First-principles data

compound  case  method  remark  dipolar hyperfine parameter T for ⁶¹Ni (A∥ = A_iso + 2T) [MHz]
zinc blende BN  nickel at the boron position, charge +1, spin 1, about Cs symmetry, nucleus: Ni with 4 N at 1.77 Å, part of the defect and with the most spin  HSE  transition-metal guests' couplings missed their lab check; the orbital term is left out, and may be large  28.1